Crystal & System & Functional & Remark & Q_Bader of Ru (ground state) [e] & Q_Bader of Ru (final state, incl. core-hole charge) [e] \\
\hline
1 ML H(fcc)/Ru(0001) & surface Ru atom (bonded to 3 H and 9 Ru, and to S of the adsorbate; 0.1 Å above the adsorbate-free surface's top heavy atom; one of 3 alike) beside adsorbed atomic S, coverage 0.99 × 10¹⁴ cm⁻² & r2SCAN on r2SCAN+rVV10 geometries & - & 0.23 & -0.09 \\
bare (110) face of RuAl & surface Ru atom (bonded to 6 Al and 4 Ru, and to O of the adsorbate; level with the adsorbate-free surface's top heavy atom) beside intact adsorbed MoOCl4, coverage 1.00 × 10¹⁴ cm⁻² & r2SCAN on r2SCAN+rVV10 geometries & at best metastable, as a reacted form is lower & -1.51 & -1.36 \\